First-principles data

adsorbed Sb monomer at a type-B step (triangular microfacet) on Ir(111) / RPBE (remark: not checked against measurements) / adsorption energy at the base of the step, with respect to an isolated atom (negative means binding) -4.489 eV
isolated Mg adatom at the A-type step (square microfacet) of Os(0001) / PBEsol (remark: the same calculation in r2SCAN+rVV10 missed its lab check on metal adatoms) / adsorption energy at the base of the step, with respect to an isolated atom (negative means binding) -3.500 eV